Simulation summary

We ran ωB97X-D3(BJ) on gaseous SF5Br⁻ (doublet, anion of: bromopentafluorosulfur) and found that its shortest S-F distance (center to ligand) is 1.604 Å, its longest S-F distance (center to ligand) is 1.668 Å, its S-Br distance is 2.685 Å, its smallest Br-S-F angle is 93 degrees, its largest Br-S-F angle is 180 degrees and its smallest F-S-F angle is 87 degrees.
When gaseous SF4 (name: sulfur tetrafluoride) is calculated with ωB97X-D3(BJ), the shortest S-F distance (center to ligand) is 1.556 Å, the longest S-F distance (center to ligand) is 1.651 Å, the smallest F-S-F angle is 88 degrees and the largest F-S-F angle is 173 degrees.
When gaseous SF3Br⁺ (doublet, cation of: bromotrifluorosulfur) is calculated with ωB97X-D3(BJ), the shortest S-F distance (center to ligand) is 1.511 Å, the longest S-F distance (center to ligand) is 1.521 Å, the S-Br distance is 3.016 Å, the smallest Br-S-F angle is 84 degrees, the largest Br-S-F angle is 177 degrees and the smallest F-S-F angle is 98 degrees.